Simulation summary

* RuPdSi [F4̄3m]: SOGGA formation energy per atom -0.45 eV per atom